According to WC, monoclinic AlInScN3 in C2/m has a theoretical smallest direct gap of 2.615 eV.
At the HSE03 level, trigonal CuNa2ClBr2 in P3m1 shows a theoretical smallest direct gap of 3.160 eV.
At the HSE06@PBE level, orthorhombic ordered Ba0.5Sr0.5ZrO3 in Amm2 ((001) biaxial strain, ε = +2.4%) shows a theoretical smallest direct gap of 5.173 eV.
According to HSE06@PBE, a 2D form of ordered In0.5Ga0.5S0.5Se0.5 has a theoretical smallest direct gap of 2.193 eV.